Task: estimate the PET-OMAD-S (machine-learned potential) result for monoclinic ordered Ti0.5Zr0.5N (C2/m, #12) (+1.6% uniaxial deformation along [010]).
Answer: volume 11 Å3/atom